Computed values

1T-PtSe2 (space group P-3m1), Sb substituting for Pt, 1 in 9 | PET-OMat-S (machine-learned potential) (remark: doubtful: it includes the strain energy of another functional's geometry) | substitutional energy 0.9 eV
ReTl₂Br₆ (space group C2/m, monoclinic), freestanding sheet, 1 monolayer | rVV10 (remark: not the ground state) | ionization energy 5.8 eV
Y2Pt3ZnGa4 (space group C222), Ni substituting for Pt (4-fold site), 1 in 9 | r2SCAN | substitutional energy 1.2 eV
Pd4Au3 (space group Immm), (010) surface, 9.9 Å film | HISS (remark: doubtful: it includes the strain energy of another functional's geometry) | specific surface energy 1.3 J m⁻²
WBa₃O₆ (space group C2/m, monoclinic), (010)-oriented surface, 12.1 Å slab | HSE06 | ionization energy 5.5 eV
AlRh₄ (space group I4/m, tetragonal) | HSE06 | calculated energy band gap 0.0 eV
Ga₄Ba₉ (space group I4/m, tetragonal), (110)-oriented surface, 9.4 Å slab | HSE06 | E_vac − EF 2.2 eV
K3O9Ta2Ti (space group P-3m1), neutral Ti-on-K antisite defect (site 1 of 2), 30-atom supercell, referenced to the pure elements | SOGGA11 (remark: doubtful: it includes the strain energy of another functional's geometry) | energy of formation -4.7 eV
orthorhombic SiAs₂, freestanding sheet, 3-layer | HISS | calculated energy band gap 2.0 eV
C14 Laves phase Tc₂Sc, V_Sc⁰, 36-atom cell, Sc-rich growth conditions | r2SCAN+SOC (remark: doubtful: it includes the strain energy of another functional's geometry) | energy of formation 4.4 eV
FePtNi4 (space group P2/m) | HSE06 | density of states within about 0.4 eV of the Fermi energy 0.322 states/eV per atom | spin polarization ratio near the Fermi energy -40.28 % | max. atomic spin moment ms 3.581 μB
Zn₄Cd₄S₇Te (space group Pm, monoclinic), V_Cd⁰ (site 4 of 4), 32 atoms/cell | r2SCAN+D3(BJ) (remark: doubtful: the moment doesn't fit the electron count, so bands are partly filled on this k-mesh) | net spin magnetic moment per cell 1.329 μB | max. atomic spin moment ms 0.204 μB
YTiPt (space group P-62m) | HSE06 (remark: doubtful: it includes the strain energy of another functional's geometry) | enthalpy of formation -0.9 eV per atom
Ti₂Ge (space group P4/nmm, tetragonal), (001)-oriented surface, 14.2 Å slab | MACE-MPA-0 (machine-learned potential) | specific surface energy 1.5 J m⁻²
Mg3Ag2Al7 (space group R-3m), Si substituting for Al (7-fold site), 1 in 28 | r2SCAN (remark: doubtful: the cells may differ in a second way, such as a distortion that only some of them made, so their differences needn't come from the stated change) | a 5.402 Å | lattice parameter c 25.99 Å | volume change per atom -0.148 %
AlRh₂Ta (space group I4/mmm, tetragonal) | PBEsol+DMFT | maximum long-time d-shell magnetic moment in the paramagnetic phase 0.014 μB | max. d-shell μ_inst 1.215 μB | quasiparticle mass renormalization 1.058
RhCs₄O₄ (space group C2/m, monoclinic) | r2SCAN | enthalpy of formation -1.3 eV per atom
ZnP₂ (space group Pna2₁, orthorhombic), (100)-oriented surface, 18.4 Å slab | WC | electron affinity (EA) 3.6 eV
rutile NiF₂ (space group P4₂/mnm, tetragonal), Cl_F, 1 of 16 replaced | HSE06 | substitutional energy 2.7 eV
GaNiPtSc (space group P6₃mc, hexagonal), (10-10)-oriented surface, 14.4 Å slab | SOGGA | density of states within about 0.2 eV of the Fermi energy 0.617 states/eV per atom
IrRb₂F₆ (space group Fm-3m, cubic), V_Rb⁰, 36 atoms/cell | MVS (remark: doubtful: the average over energy may be far from the value at the Fermi level itself, and can even change the other way) | density of states within about 0.4 eV of the Fermi energy 0.338 states/eV per atom | spin polarization ratio near the Fermi energy -85.92 %
Al₄NP₃ (space group R3m, rhombohedral) | HISS | calculated energy band gap 1.7 eV
BeZnTe2 (space group Cm) | SCAN+rVV10 | electron band mass 0.39 m_0
SrAu4Sn (space group F-43m), La substituting for Sr, 1 in 4 | r2SCAN | a 8.022 Å | mean distance between the dopant and its 16 nearest neighbours 3.362 Å | volume change per atom -0.028 %
A15 PdV₃, Zn_V, doped with 8.33% zinc | MVS | density of states within about 0.4 eV of the Fermi energy 1.028 states/eV per atom
Ra2PdO3 (space group Immm) | PET-MAD-S 1.6 (machine-learned potential) | K0 84 GPa
Sn₄Ir₄Ti₄Li₃Na (space group P-43m, cubic) | PBEsol | ν (Hill average) 0.298 | longitudinal wave velocity of the polycrystalline aggregate 5.003 km/s | shear sound speed (polycrystalline) 2.681 km/s | θD^el 357.4 K
Al₄V₂Y (space group I4/mmm, tetragonal), (101)-oriented surface, 8.2 Å slab | r2SCAN | average nearest-neighbour interatomic distance 2.570 Å | height difference between the highest and lowest nuclei in the film 6.571 Å | closest atom–atom distance 2.220 Å
Ni₃Pt₂Co (space group Cm, monoclinic), (010)-oriented surface, 7.9 Å slab | r2SCAN | E_vac − EF 4.7 eV
Pt₆Mg₂B (space group Fm-3m, cubic) | r2SCAN | density of states within about 0.4 eV of the Fermi energy 0.484 states/eV per atom
Sr2Au3Ag (space group Cm), neutral Au vacancy (site 3 of 3), 24-atom cell, from the pure elements | PET-OMat-S (machine-learned potential) | energy of formation 1.2 eV
ZrAu2Ga (space group Fm-3m), Cd substituting for Au, 1 in 16 | TM | density of states within about 0.4 eV of the Fermi energy 0.388 states/eV per atom